First-principles data

Calculations on triclinic Cu2InAlS2TeSe (P1) (3 + 3 superlattice) with DFT (PBEsol) yield a formation energy of -0.50 eV per atom.

Calculations on 4H-SnS2 with HSE06+D3 yield a mean electron effective mass of 0.41 electron masses.